DFT results

Compound, Symmetry, Case, Method, Remark, ΔE_f [eV]
GeSiCSn, "P6_3mc, hexagonal", "neutral antisite Sn on the Si sublattice (Sn_Si), pure-element reservoirs, 32-atom supercell", r2SCAN, -, 1.5
Al3AuCo, "P3m1, trigonal", "neutral vacant Al site (Va_Al) (9-fold site), pure-element reservoirs, 30-atom supercell", LDA, -, 2.6
PdSeS, "Pca2_1, orthorhombic", "neutral antisite Se on the Pd sublattice (Se_Pd), pure-element reservoirs, 24-atom supercell", PBE, doubtful: it includes the strain energy of another functional's geometry, 1.8
GaInZn2Sc2O8, "Cm, monoclinic", "neutral vacant Sc site (Va_Sc) (site 2 of 2), pure-element reservoirs, 28-atom supercell", PET-OMat-S+D3(BJ) (machine-learned potential), -, 11.8
AlAgLi2N2, "Pmn2_1, orthorhombic", "neutral Al self-interstitial (Al_i), pure-element reservoirs, 24-atom supercell", MACE-MPA-0 (machine-learned potential), -, -1.0
Hf6NiSb2, P31m, "neutral Hf vacancy (14-fold site), 27-atom cell, from the pure elements", PET-OMat-S (machine-learned potential), -, 2.5
protactinium(IV) bromide (PaBr4), "I4_1/amd, tetragonal", "neutral vacant Pa site (Va_Pa), Br-rich environment, 30 atoms per supercell", r2SCAN, doubtful: it includes the strain energy of another functional's geometry, -3.5
HfZr3O8, Pmm2, "neutral O vacancy (site 5 of 6), 24-atom cell, from the pure elements", MACE-MPA-0 (machine-learned potential), -, 6.0
Pt6Ge2Si, "P31m, trigonal", "neutral antisite Si on the Pt sublattice (Si_Pt) (11-fold site), pure-element reservoirs, 27-atom supercell", LDA, -, 0.9
B1 lithium chloride, -, "neutral vacant Cl site (Va_Cl), Li-rich environment, 54 atoms per supercell", vdW-DF, -, 1.0
GaAlSb2, R3m, "neutral Ga vacancy, 28-atom cell, from the pure elements", PBE, doubtful, 2.4
Ge2Sb2Se5, -, "neutral antisite Sb on the Ge sublattice (Sb_Ge) in a sheet, pure-element reservoirs, 36-atom supercell", PBEsol, -, 0.5